DFT results

Ca2YO3 (C2/m) by HSE06 → calculated band gap 0.00 eV
intermetallic NbMo2Al8 (100) (C2/m, #12), film thickness 4.5 Å by HSE06 → calculated band gap 0.00 eV
HfZr3NbN5 (hafnium zirconium niobium nitride) (I4mm, #107), (110) facet, film thickness 4.5 Å by optPBE-vdW → calculated band gap 0.00 eV
TaPdTe2 (tantalum palladium telluride) (P2_1/c, #14) by vdW-DF3-opt2 → calculated band gap 0.00 eV
BeCN2 (110) (I-42d, #122), film thickness 8.1 Å by HSE06 → calculated band gap 5.95 eV
intermetallic LaHg2 (11-20) (P6/mmm, #191), film thickness 5.0 Å by r2SCAN → calculated band gap 0.00 eV
CaNi2In2 (C2/m), (001) surface, 9.7 Å film by HSE06 → calculated band gap 0.00 eV
GaIn4As4Sb (010) (Cm, #8), film thickness 8.6 Å by LDA → calculated band gap 0.90 eV
Rb2CdZn2S4 (rubidium cadmium zinc sulfide) (C2/m, #12), (010) facet, film thickness 5.8 Å by PBEsol → calculated band gap 0.54 eV
intermetallic TaPd2, thin film exposing the (001) face, ~12 Å thick by PBEsol → calculated band gap 0.00 eV
La5NS4 (11-20) (R-3m, #166), film thickness 6.0 Å by HSE06 → calculated band gap 0.00 eV
BiSbGe2O7 (C2) by HSE06 → calculated band gap 2.93 eV
intermetallic NiBi2 (Pa-3, #205) by rev-vdW-DF2 → calculated band gap 0.00 eV
Cs2AgBiCl6 (cesium silver bismuth chloride) (I4/m, #87), (100) facet, film thickness 11.3 Å by HSE06 → calculated band gap 2.54 eV; vs experiment: bulk Cs2AgBiCl6 (elpasolite (double perovskite), Fm-3m): band gap = 2.77 eV (powder, indirect)
CaPdGa2Ge (I4mm), (100) surface, 4.1 Å film by vdW-DF3-opt1 → calculated band gap 0.00 eV
MnSbS2Cl (Pnma, #62) by PBEsol+DMFT (remark: not the ground state) → calculated band gap 1.99 eV